When InAlScYN4 (Cm) (superlattice, 1/1 stacking) is calculated with DFT-PBEsol, the computed energy gap is 1.4 eV. When Cu2CeSiGe (I4mm) is calculated with DFT (LDA), the density of states within about 0.4 eV of the Fermi energy is 1.179 states/eV per atom, the near-EF spin polarization is 40.51 % and the largest on-site spin moment is 0.412 μ_B.